Simulation summary

* BaSb (space group P-62m): r²SCAN and r²SCAN+rVV10 electronic part of the relative permittivity (εel) 8.31, ε_ionic 4.23, n 2.88, birefringence Δn 0.868, sub-bandgap reflectance 0.235, high-frequency polarizability α∞ 14.5 Å³ per formula unit
* Y5P4S (space group #87): r²SCAN a-axis resistivity at 300 K 16 micro-ohm cm, ρc(300 K) 15 micro-ohm cm
* Bi2W3O10(TeO3)2 (space group #15), 300 K: r²SCAN median mean free path Λ of thermal energy carriers 3.7 nm, median heat-carrier speed 1.5 km/s, median lifetime of heat-carrying phonons 3.1 ps
* LiGaSi2O6 clinopyroxene (space group #15): r²SCAN (remark: has imaginary modes) largest imaginary phonon frequency -50 cm⁻¹, phonon cut-off frequency ν_max 1195 cm⁻¹, ωLO,max at Γ 1195 cm⁻¹